Calculated properties

r2SCAN+rVV10 predicts that the reaction O-H* + O-Al(acac)2* → (O)2Al(acac)* + Hacac (later ligand exchange; following O-H* + Al(acac)3 → O-Al(acac)2* + Hacac; the grafted Al is bonded to one O of the surface) on a-SiO₂ at a surface coverage of 4.1 OH/nm² (1.45 nm² cell) (remark: one patch of a glass that a learned potential made) has a q_Hirshfeld(reacting Al) at the TS of 0.52 e.